DFT results

r2SCAN, harmonic run on Ni4NaH8 [I-4m2] finished: minimum optical phonon frequency at q = 0 (r2SCAN, imaginary given as negative) = -355 cm^-1, highest q = 0 phonon frequency from the analytic part of the r2SCAN dynamical matrix = 1883 cm^-1, lowest cell-doubling phonon frequency (r2SCAN, negative if imaginary) = -276 cm^-1, frequency of the leading phonon instability in r²SCAN (negative, 0 if no mode is unstable) = -355 cm^-1, ω_max (r2SCAN) = 1883 cm^-1